Au2SrGeO4 (I222)
functional: HSE
longest center-to-vertex distance in the Au coordination polyhedron: 2.055 angstrom

NaAuO2 (sodium aurate) (Cmcm), +2% uniaxial deformation along [010]
functional: GGA-PBEsol
longest center-to-vertex distance in the Au coordination polyhedron: 2.009 angstrom
average Poisson strain: -0.697 %

Zn3AuSr4 (Pmm2), ε_biax = -2% in the (001) plane
functional: r²SCAN
longest center-to-vertex distance in the Au coordination polyhedron: 2.683 angstrom
(001) out-of-plane strain: 2.738 %

AuAgS2 (C2/m), ε_biax = +2.25% in the (010) plane
functional: r2SCAN+D3(BJ)
longest center-to-vertex distance in the Au coordination polyhedron: 2.370 angstrom
(010) out-of-plane strain: -1.012 %